DFT results

Within r2SCAN+rVV10, GaBi in Fm-3m is found to have an occupied Bi 6p band center relative to the Fermi level of -2.97 eV.